formula & space group & case & method & remark & result \\
\hline
amorphous indium gallium zinc oxide with an atomic ratio of In:Ga:Zn = 1:2:1 & - & O atom (bonded to 2 In, 1 Ga and 1 Zn; 3.27 Å from the defect) at interstitial H (charge -1; as H on metal; nearest metals Zn at 1.7 Å, Ga at 1.9 Å, Zn at 2.4 Å, Ga at 2.5 Å and In at 3.4 Å) & r2SCAN & such values missed their lab check; a learned potential made the glass; usually not the lowest form at this charge; the sign means little, as η is near 1 & NQCC C_Q for ¹⁷O -2.96 MHz; electric field gradient asymmetry parameter 0.96 \\
amorphous indium gallium zinc oxide with an atomic ratio of In:Ga:Zn = 2:3:1 & - & O atom (neighbours Ga at 1.84 Å (which has 5 O), Zn at 1.97 Å (4 O), In at 2.06 Å (5 O)), pristine, quenched model 8, 1 eV broadening, energies calibrated against the measured ZnO peak & r2SCAN with half a core hole & not checked against measurements; a learned potential made the glass & oxygen K-edge photoabsorption cross section at peak 1 of 5 1.08 Mb; peak absorption cross section at the oxygen K edge (2nd peak out of 5) 0.93 Mb; O K-edge XANES peak cross-section (peak 3 of 5) 0.51 Mb; peak absorption cross section σ$_{peak}$ at the oxygen K edge (4th peak out of 5) 0.49 Mb; peak absorption cross section σ$_{peak}$ at the oxygen K edge (5th peak out of 5) 0.49 Mb \\
C & Fd-3m & Nb on C's site, charge 0, spin 1/2, about D2d symmetry, nucleus: C with 4 C at 1.52 to 1.55 Å, 3.95 Å from the atom with the most spin, mean of 8 alike & HSE06 & - & isotropic ¹³C hyperfine coupling constant 2.23 MHz; ¹³C anisotropic hyperfine parameter b (A∥ = a + 2b) 0.52 MHz; N↑ − N↓ in the atom's Voronoi cell 0.003 electrons; PAW-sphere p spin population of the atom 0.001 electrons \\
Si_i near the SiO$_{2}$/Si$_{3}$N$_{4}$ interface & - & in a-Si$_{3}$N$_{4}$, 2.3 Å from interface 1, nearest neighbours 2 N (q = +2) and 1 N + 3 Si (q = -2) & HSE06 & one site in one model; its rebonding leaves an atom further out short of a bond & total spin moment in charge state +2 0.00 μB; distance from the Si atom to its nearest bonded neighbor, N, in the +2 charge state 1.805 Å; IAO-based partial atomic charge on Si at total charge +2 0.76 e \\
gas-phase dissociative ionization e⁻ + SiCl3(NEtMe) → SiCl2(NEtMe)⁺ + Cl + 2 e⁻ & - & - & CCSD(T)//ωB97X-D3(BJ) & not checked against measurements & thermodynamic energy threshold E$_{thr}$ at 0 K 11.28 eV \\
pristine (111) facet of Ir & - & ordered monolayer of the sulfonic acid C6H6O3S (R-SO3H → RSO3* + ½ H2, R = phenyl), grafting density 4.49 molecules/nm², 2 per simulation cell & r2SCAN+rVV10 on rev-vdW-DF2 geometries & not checked against measurements; a thicker slab probably binds a little more strongly & energy of reaction per attached molecule starting from the unfunctionalised substrate and the gas (negative if downhill) -1.51 eV \\
amorphous InGaZnO$_{4}$ surface at a coverage of 6.9 OH per nm² & - & C atom (in C8H19N2Ta; bonded to 3 H and C; one of 5 alike) of the adsorbed product of the step O-H* + O-Ta(NtBu)(NEt2)2* → (O)2Ta(NtBu)(NEt2)* + HNEt2 (earlier: Ta(NtBu)(NEt2)3 binds at O-H and loses NEt2 as HNEt2), coverage = 0.86/nm2 & PBEsol ΔSCF on r2SCAN+rVV10 geometries & its lab check passed, but had no case like this; one small patch, and a learned potential made the glass; the surface is metastable, as it has a lower form; the product may have lower forms & BE(C 1s) relative to E$_{vac}$ of the surface prior to adsorption (single-line experimental calibration) 288.88 eV \\
H₃O⁺-assisted cleavage of the Nb–O bond by HF in water for the NbO(OH)₂-ONbO(OH)₂ cluster model of Nb₂O₅ & - & 3 further explicit waters, etchant at 1 mol/L, its parts already together, a path on which the metal first binds the new group & ωB97M-V/SMD//B3LYP-D4 & this method missed its lab check; includes the metal's uptake of water; the metal may hold too few waters; forms with a further bridge, which can be much lower, were left out & ΔG$_{TS1}$ referenced to the separate reactants (Nb–F bond making and H transfer, T = 25 °C) -36.2 kJ mol⁻¹; Gibbs free energy change from the separated reactants to the bond-intact intermediate bearing a new non-water ligand on the metal center at 25 °C -94.7 kJ mol⁻¹; Gibbs free energy of TS2 (Nb–O bond cleavage) relative to the separated reactants at 25 °C -55.9 kJ mol⁻¹; relative Gibbs energy of the post-reaction complex (25 °C, separated reactants as zero) -81.4 kJ mol⁻¹ \\
amorphous In-Ga oxide (In:Ga = 3:1) & - & O atom (bonded to 3 In and 1 Ga; 3.91 Å from the defect) at an O vacancy holding one H (charge +1; as H on metal; the missing O was bonded to 3 In and 1 Ga; nearest metals Ga at 2.0 Å, In at 2.1 Å, In at 2.2 Å, In at 2.4 Å and In at 3.6 Å) & LAK on r2SCAN geometries & such values missed their lab check; a learned potential made the glass & NQCC C_Q for ¹⁷O 1.86 MHz \\
monoclinic Ga$_{2}$O$_{3}$ & - & Br$_{O}$, charge +2, spin 1/2, on the O site with 3 Ga at a mean 1.91 Å, about C1 symmetry, nucleus: Br with 3 Ga at 2.48 to 2.64 Å and 2 O at 2.51 to 2.81 Å, part of the defect, 2.51 Å from the atom with the most spin & DD-PBE0 on HSE06 geometries & this charge is never the stable one & C$_{Q}$(⁷⁹Br) 188 MHz; N↑ − N↓ in the atom's Voronoi cell 0.245 electrons \\
hydroxylated α-cristobalite SiO$_{2}$(101) with 4.9 single silanols per nm² & - & reaction Fe(CO)5 → Fe(CO)4* + CO (neutral ligand's displacement), lateral cell area of 1.63 nm² & RPBE//r2SCAN+rVV10 & not checked against measurements & adsorption energy prior to reaction, negative for binding 0.29 eV; ΔE$_{rxn}$ from the separated reactants to the separated products 1.62 eV; reaction energy ΔE, separated reactants → adsorbed products (before desorption) 1.73 eV; desorption energy of the gas-phase product -0.11 eV \\
α-SnO & P4/nmm, tetragonal & Hf$_{Sn}$ & DD-RSH-CAM & an unsure finite-size correction; a charge may not be stable; this method missed its lab check on levels & zero-phonon line energy E$_{ZPL}$ for capture of an electron by the defect with charge +2 0.33 eV; E$_{rel}$ (e⁻ capture at q = +2) 0.26 eV; avg. phonon energy (e⁻ capture at q = +2) 49 meV; S (Huang–Rhys, lower bound) for e⁻ capture at q = +2 5.2; classical barrier for nonradiative electron capture in the +2 charge state 0.01 eV \\